First-principles data

[LDA] HfSSe (P3m1), atomically thin sheet, 2L: cleavage energy Ecl = 0.3 J/m^2
[LDA] Hf5ZrN6 (P2/m), neutral nitrogen self-interstitial (N_{i}), supercell size: 24 atoms: near-Fermi-level density of states (DOS, window half-width ≈ 0.4 eV) = 0.244 states/eV per atom